DFT results

1. Sr₅Se₄Te (I4/m): r2SCAN lattice parameter a 10.06 angstrom, lattice constant c 6.383 angstrom, mass per unit volume 4.528 g/cm³, mean nearest-neighbor separation 3.117 angstrom